dried amorphous SiO₂ substrate with exposed, strained silicon sites and 1.4 × 10¹⁴ free OH groups per cm², Si atom (in C3H7Cl2Si; bonded to C and 2 Cl, and to O of the surface) of reacted Si(nPr)Cl3 (split into C3H7Cl2Si (on O) and Cl (on Si)), adsorbed at a surface density of 0.69 × 10¹⁴ per cm² | HSE06 ΔSCF on r2SCAN+rVV10 geometries (remark: not checked against measurements; one small patch, and a learned potential made the glass; the surface is metastable, as it has a lower form; other products may be lower) | core-level Si 2p3/2 binding-energy shift (relative to Si bonded to C and 3 Cl in gaseous Si(nPr)Cl3): -0.56 eV